r2SCAN gives Cr2FeGe in Ama2 an electron occupation of the 3d subshell per chromium atom of 5.1, a barycentre of the filled part of the Cr 3d band referenced to the Fermi energy of -2.36 eV, an electron occupation of the 3d subshell per iron atom of 6.8, a barycentre of the filled part of the Fe 3d band referenced to the Fermi energy of -2.68 eV, an electron occupation of the 4s subshell per germanium atom of 1.4 and a barycentre of the filled part of the Ge 4s band referenced to the Fermi energy of -9.92 eV.